compound & symmetry & case & functional & remark & result \\
\hline
intermetallic Rh$_{6}$PtGa & C2/m & Pt$_{Ga}^{×}$ center, periodic cell with 32 atoms & r2SCAN & - & DOS near E$_{F}$ (about ±0.4 eV) 1.213 states/eV per atom \\
intermetallic Co$_{7}$Ni$_{2}$Cu & P3m1 & - & EAM (force field) & - & arithmetic mean of the Voigt and Reuss shear moduli 67.48 GPa; modulus of elasticity (Hill average) 179.3 GPa; elastic tensor component C$_{11}$ 270.0 GPa; elastic tensor component C$_{12}$ 148.6 GPa; elastic tensor component C$_{13}$ 103.7 GPa; elastic tensor component C$_{33}$ 316.4 GPa \\
hafnium gallium carbide (Hf$_{2}$GaC) & P6$_{3}$/mmc & (11$\bar{2}$0) facet, 8.1 Å thick film & r2SCAN & - & mean nearest-neighbour (NN) spacing 2.290 Å; vertical distance between the film's topmost and bottommost nuclei 6.466 Å; minimum nearest-neighbour distance 2.137 Å \\
TaRh2Zn & I4/mmm & (100) surface, 4.1 Å film & HISS+SOC & doubtful: it includes the strain energy of another functional's geometry & surface energy σ 2.5 J/m2 \\
Mg$_{2}$Pb$_{3}$S$_{3}$Se$_{2}$(11$\bar{2}$0) surface & R3m & 8.1 Å thick film & HISS+SOC & doubtful: the cells may differ in a second way, such as a distortion that only some of them made, so their differences needn't come from the stated change & calculated lowest direct band-gap energy E$_{dir}$ 2.490 eV \\
CdZn$_{3}$S$_{3}$Te & P3m1 & V$_{Zn}^{×}$ center (site 3 of 6), periodic cell with 48 atoms & HSE12s & doubtful & calculated largest energy gap near the Fermi level 0.906 eV; net μ$_{spin}$ per cell 0.326 μB; largest atomic spin magnetic moment 0.047 μB \\
wolframite-type GaNbO$_{4}$(001) surface & - & 9.9 Å thick film & r2SCAN+D3(BJ)-ATM & - & ionization potential 7.2 eV \\
intermetallic Be$_{12}$Fe & I4/mmm & Pt$_{Fe}$ center, 1/4 substitution & LDA & - & DOS near E$_{F}$ (about ±0.4 eV) 0.179 states/eV per atom \\
intermetallic Mg$_{10}$NiRh$_{7}$Bi$_{2}$ & I4/mmm & two solute atoms near each other & r2SCAN & - & DOS near E$_{F}$ (about ±0.4 eV) 0.444 states/eV per atom; energy of the pair relative to the two isolated defects 0.044 eV \\
MgVO3 & Cmcm & Sb substituting for Mg, 12.5% Sb & PBEsol & - & net μ$_{spin}$ per cell 9 μB; largest atomic spin magnetic moment 0.922 μB \\
barium silicide (BaSi$_{2}$) & P6/mmm & Fe$_{Si}$ center, 1/24 substitution & PBEsol & - & DOS near E$_{F}$ (about ±0.4 eV) 0.493 states/eV per atom; near-E$_{F}$ spin polarization -6.21 %; net μ$_{spin}$ per cell 1.407 μB; largest atomic spin magnetic moment 1.534 μB \\
Ti3Pt2NiSi3 & Imm2 & neutral Pt vacancy, 36-atom cell & LC-ωPBE & - & calculated largest energy gap near the Fermi level 4.548 eV; calculated gap between the highest occupied and lowest unoccupied levels 4.548 eV \\
intermetallic RhNi$_{3}$(100) surface & Pmmn & 8.2 Å thick film & GAM & doubtful: it includes the strain energy of another functional's geometry & surface energy σ 1.8 J/m2 \\
intermetallic ScZrRuFe(110) surface & F$\bar{4}$3m & 11.1 Å thick film & r2SCAN & - & calculated band gap 0.0 eV \\
intermetallic Mn$_{2}$Fe$_{5}$Co & R3m & Ni$_{Fe}$ center (site 5 of 5), 20% Ni doping & r2SCAN+rVV10 & - & DOS near E$_{F}$ (about ±0.4 eV) 1.512 states/eV per atom \\
Ga$_{7}$P$_{2}$As$_{2}$Sb$_{3}$ & Cm & - & HSE06 & - & calculated gap between the highest occupied and lowest unoccupied levels 0.145 eV \\
Al5As4Sb & Cm & Te substituting for As (site 2 of 4), 1 in 20 & LDA & doubtful: it includes the strain energy of another functional's geometry & substitution energy E$_{sub}$ 1.0 eV \\
In$_{4}$AlP$_{3}$Sb$_{2}$ & I$\bar{4}$m2 & - & r2SCAN & - & a 4.307 Å; cell length c 30.41 Å \\
Heusler Rh2CuSn & Fm-3m & (110) surface, 4.3 Å film & HSE06 & - & work function Φ 4.8 eV \\
intermetallic Au$_{6}$AgBi$_{5}$In$_{4}$ & Fmmm & - & HSE06 & - & V/N 23 Å3/atom \\
intermetallic Ti$_{6}$Ta$_{2}$Mo(0001) surface & P$\bar{3}$ & 11.2 Å thick film & EAM (force field) & doubtful & surface energy σ 1.9 J/m2 \\
SnGe$_{7}$Si$_{4}$ & Pm & Sn$_{i}^{×}$ center, 24-atom supercell, referenced to the pure elements & LDA & doubtful: it includes the strain energy of another functional's geometry & E$_{form}$ 2.7 eV \\
Y$_{5}$GeTe$_{4}$(001) surface & I4/m & 9.0 Å thick film & PBEsol & - & work function Φ 3.1 eV \\
intermetallic ScZrAl & I4mm & Hf$_{Zr}$ center, 1/9 substitution & PBEsol & - & DOS near E$_{F}$ (about ±0.4 eV) 0.841 states/eV per atom \\